We ran DFT-r2SCAN on PuPdIn (space group P6$_{3}$/mmc) and found that its resistivity times mean free path along worst axis is 20.9 ×10⁻¹⁶ Ω m².